Simulation summary

Q: What does SevenNet-l3i5 (machine-learned potential) give for neutral V_{B} in cubic MgNi3B (space group Pm-3m) (35-atom cell, μ_i = μ_i(pure element))?
A: The formation energy E_f is 0.29 eV.

Task: estimate the HSE06 result for neutral V_{B} (site 2 of 4) in orthorhombic FeNi5B6 (space group Amm2) (36-atom cell, μ_i = μ_i(pure element)) (remark: doubtful: it includes the strain energy of another functional's geometry).
Answer: formation energy E_f 0.42 eV

Task: estimate the PBEsol result for neutral V_{F} in trigonal Li2WF6 (space group P-31m) (27-atom cell, μ_i = μ_i(pure element)).
Answer: formation energy E_f 5.93 eV

Task: estimate the HSE06 result for neutral Ga_{i} in trigonal In3GaAl4N8 (space group P3m1) (48-atom cell, μ_i = μ_i(pure element)) (remark: doubtful: it includes the strain energy of another functional's geometry).
Answer: formation energy E_f 5.76 eV

Q: What does PBEsol give for neutral V_{Fe} in tetragonal Y3Fe2B2N3 (space group I4/mmm) (50-atom cell, μ_i = μ_i(pure element))?
A: The formation energy E_f is 2.46 eV.

Q: What does LDA give for neutral V_{Si} (site 10 of 12) in monoclinic GeSi3 (space group Pm) (germanium-rich, 32 atoms/cell) (remark: doubtful: it includes the strain energy of another functional's geometry)?
A: The formation energy E_f is 2.92 eV.

Q: What does vdW-DF-cx give for neutral V_{P} in hexagonal PdMoP2 (space group P63/mmc) (32-atom cell, μ_i = μ_i(pure element)) (remark: doubtful: it includes the strain energy of another functional's geometry)?
A: The formation energy E_f is 2.08 eV.

Q: What does WC give for neutral V_{Sb} in tetragonal K2NaSbO4 (space group I-4) (32-atom cell, μ_i = μ_i(pure element)) (remark: doubtful: it includes the strain energy of another functional's geometry)?
A: The formation energy E_f is 9.82 eV.